DFT results

Task: estimate the DFT-r2SCAN result for Co2Ir7C (No. 164).
Answer: net moment 0.00 μB per atom